Calculated properties

bond scission of adsorbed MoF3 that gives MoF2* and F* on molybdenum (110); harmonic transition-state theory on RPBE//rev-vdW-DF2; log10(k1/s⁻¹), forward step, T = 200 °C 7.1; log10(k1/s⁻¹), forward step, T = 300 °C 8.1; log10(k1/s⁻¹), forward step, T = 400 °C 8.8; log10 kb (s⁻¹ per site, unit coverages) at 300 °C 5.9
decomposition of adsorbed SiOC(CF3)(CHC(CF3)(O)) to adsorbed hexafluoroacetylacetonate and an adsorbed silicon atom on Rh(111), hfac: hexafluoroacetylacetonate; harmonic transition-state theory on rev-vdW-DF2 (remark: this method missed its lab check on barriers); log10(k1/s⁻¹), forward step, T = 200 °C 5.9; log10(k1/s⁻¹), forward step, T = 300 °C 7.2; log10(k1/s⁻¹), forward step, T = 400 °C 8.0; log10 kb (s⁻¹ per site, unit coverages) at 300 °C 9.5
bond scission of adsorbed RuH(PF3)4 that gives Ru(PF3)4* and H* on ruthenium (0001); harmonic transition-state theory on r²SCAN+rVV10//rev-vdW-DF2 (remark: the same calculation in rev-vdW-DF2 missed its lab check on barriers; a bond is so stretched that an adsorbate may be little more than its pieces; the barrier may be too low, as DFT didn't follow the whole path); log10(k1/s⁻¹), forward step, T = 200 °C 8.1; log10(k1/s⁻¹), forward step, T = 300 °C 8.9; log10(k1/s⁻¹), forward step, T = 400 °C 9.5
*Ir(CH2CHCCH2) → *Ir + *CH2CHCCH2 on Ir(111); harmonic transition-state theory on optB88-vdW//rev-vdW-DF2 (remark: the same calculation in rev-vdW-DF2 missed its lab check on barriers); log10(k1/s⁻¹), forward step, T = 200 °C 6.9; log10(k1/s⁻¹), forward step, T = 300 °C 7.8; log10(k1/s⁻¹), forward step, T = 400 °C 8.5; log10 kb (s⁻¹ per site, unit coverages) at 300 °C 8.0